r²SCAN+U shifted to the HSE06 gap predicts that CrO(PO4) in P-1 has a long-wavelength refractive index of 1.99, an ion-clamped dielectric constant of 3.98, a refractive index n (λ = 589 nm) of 2.07, a zero-frequency electronic birefringence Δn(0) of 0.089, a birefringence at 589 nm of 0.094 and a V-number of 17.
r²SCAN+U predicts that V5W3O20 in P-1 has a valence-band hole effective mass at an angle of 3° to a of 2.4 m0, a mh* (3° from b) of 8.3 m0 and a hole effective mass at 4° from the normal to the ab plane of 12 m0.
HSE06 hybrid DFT predicts that SrRuO3 in Pnma has a computed smallest valence-to-conduction band separation at the same k-point of 0.83 eV.
r2SCAN meta-GGA predicts that Ba3TeO6 in R-3 has a number of electrons in occupied 5p states per Ba atom of 5.9, a VBM-referenced center of mass of the occupied Ba 5p partial DOS of -10.70 eV, a number of electrons in occupied 5s states per Te atom of 0.7, a VBM-referenced center of mass of the occupied Te 5s partial DOS of -8.54 eV, a number of electrons in occupied 5p states per Te atom of 1.3 and a VBM-referenced center of mass of the occupied Te 5p partial DOS of -4.46 eV.
HSE06 hybrid DFT predicts that Cs3Ag3Ta2S8 in C2 has a computed smallest valence-to-conduction band separation at the same k-point of 3.31 eV, a computed band gap with SOC of 3.10 eV and a computed SOC-corrected minimum direct gap of 3.28 eV.
r2SCAN meta-GGA predicts that Fe6CoPd12 in R-3 has a Vzz at the Fe nucleus of -1.73 ×10²¹ V/m², a η of the EFG at Fe of 0.86, a Vzz at the Co nucleus of 0.44 ×10²¹ V/m², a η of the EFG at Co of 0.00, a Co NQCC (absolute value) of 4.47 MHz and a position of the highest-frequency peak in the cobalt NQR spectrum of 0.957 MHz.
r²SCAN+rVV10 shifted to the HSE06 gap gives Cd(H2PO3)2·H2O in P-1 an E_onset (direct absorption, α = 1/μm) of 7.19 eV, a computed optical absorption onset relative to Eg of 0.20 eV, an E_onset (direct absorption, α = 10/μm) of 7.62 eV, a coefficient of direct absorption for 589 nm light of 0.00 per μm and an ideal PCE at 0.5 μm absorber thickness (direct transitions only) of 0.0 %.
r2SCAN meta-GGA predicts that DyScO2Se in P2_1/m (remark: 4f levels left out) has an energy above the convex hull of 0.0 meV per atom and a mass density of 6.18 g/cm³.
r2SCAN meta-GGA gives Cu7Ag in P4/mmm a volume-normalised absorption cross-section of a small spherical particle in water over 400–700 nm of 29 μm²/μm³ and a volume-normalised absorption cross-section of a small spherical particle in water over 700–1350 nm of 1.0 μm²/μm³.
r2SCAN meta-GGA predicts that Sr2ZrRuO6 in Fm-3m has a computed insulating-spin bandgap of 2.81 eV.
r²SCAN+U predicts that CaCo3(P2O7)2 in P2_1/c has a hole mass along the b-axis of 12 m0, an effective hole mass along a direction tilted 15° from the c axis of 18 m0 and an effective hole mass along a direction tilted 15° from the normal to the b–c plane of 42 m0.
r2SCAN meta-GGA predicts that La3NbPd12 in P4/mmm has a V/N of 17.7 Å³/atom.
r2SCAN meta-GGA gives Ti4GaSb in P4/mcc a modulus of rigidity of 68.4 GPa, a Young's modulus (Y) of 170 GPa, a Poisson's ratio ν of 0.24, a mass density of 5.91 g/cm³, a K of 110 GPa and an AU of 0.30.
r²SCAN+rVV10 predicts that Tl2PuTe2O8 in P-1 has an average QTAIM atomic volume of Tl of 28.8 Å^3, an average QTAIM atomic volume of Pu of 13.8 Å^3, an average QTAIM atomic volume of Te of 19.6 Å^3 and an average QTAIM atomic volume of O of 14.9 Å^3.
r2SCAN meta-GGA predicts that Co4Ni4Pt5 in I4/m has a DOS at the Fermi level of 0.66 per eV per atom.
r2SCAN meta-GGA gives MoO3 in P6_3/m an energy above the convex hull of 45 meV per atom, a cohesive energy Ec of 5.56 eV per atom and a mass density of 3.88 g/cm³. In the lab, MoO3 (orthorhombic, Pnma) shows a density of 4.71 g/cm³. In the lab, MoO3 (rhombic, Pnma) shows a cohesive energy of 5.5367 eV per atom (0 K).